Simulation summary

Formula; Space group; Theory; Spin-alignment-induced bandgap narrowing in HSE06 [eV]; HSE06 band gap E_g for ferromagnetic ordering [eV]
Sr₂GdRuO₆ (strontium gadolinium ruthenium oxide); P2₁/c, no. 14; HSE06 hybrid DFT; 0.13; 2.27